Simulation summary

LDA gives As4CsLaNi4 in C2/m, no. 12 a near-Fermi-level density of states (DOS, window half-width ≈ 0.2 eV) of 0.648 states/eV per atom.
PBEsol predicts that C4ErTi in Pmmm, no. 47 has a near-Fermi-level density of states (DOS, window half-width ≈ 0.2 eV) of 0.895 states/eV per atom, a spin polarization P close to the Fermi level of -69.83 % and a largest atomic spin magnetic moment of 2.353 μ_B.
PBE gives BC2Na2Tl in P-6m2, no. 187 a near-Fermi-level density of states (DOS, window half-width ≈ 0.2 eV) of 0.256 states/eV per atom.
PBE predicts that NiPtRu2 in P2/m, no. 10 has a near-Fermi-level density of states (DOS, window half-width ≈ 0.2 eV) of 1.541 states/eV per atom and a Fermi-surface average of v_F of 3.012 10⁵ m/s.
PBE predicts that PdNi6Al in P4/mmm has a near-Fermi-level density of states (DOS, window half-width ≈ 0.2 eV) of 1.281 states/eV per atom, a spin polarization P close to the Fermi level of -54.39 % and a largest atomic spin magnetic moment of 0.435 μ_B.
TPSS predicts that Ni2RuCuAl2 in P-4m2 (at 20 GPa) has a near-Fermi-level density of states (DOS, window half-width ≈ 0.2 eV) of 0.731 states/eV per atom.
r²SCAN gives CuO in P42/mmc, no. 131 a near-Fermi-level density of states (DOS, window half-width ≈ 0.2 eV) of 0.551 states/eV per atom and a Fermi-surface average of v_F of 2.971 10⁵ m/s.
optB88-vdW gives delafossite PdCoO2 in R-3m a near-Fermi-level density of states (DOS, window half-width ≈ 0.2 eV) of 0.190 states/eV per atom and a Fermi-surface average of v_F of 4.527 10⁵ m/s.
PBE predicts that PtSi in Fm-3m, no. 225 has a near-Fermi-level density of states (DOS, window half-width ≈ 0.2 eV) of 0.436 states/eV per atom, a Fermi-surface average of v_F of 8.995 10⁵ m/s and a total energy with respect to the Pnma structure of 347.2 meV/atom.
PW91 predicts that AuCu3Sn4 in P2/m (+1.5% biaxial strain in the (001) plane, other dimensions held) has a near-Fermi-level density of states (DOS, window half-width ≈ 0.2 eV) of 0.336 states/eV per atom.
TPSS predicts that ordered Ta0.5Nb0.5Te2 in P-6m2, no. 187 (P = 4 GPa) has a near-Fermi-level density of states (DOS, window half-width ≈ 0.2 eV) of 0.962 states/eV per atom.
MS2 predicts that FeLa2O6Sc in P4/mmm, no. 123 has a near-Fermi-level density of states (DOS, window half-width ≈ 0.2 eV) of 0.288 states/eV per atom and a spin polarization P close to the Fermi level of -99.94 %.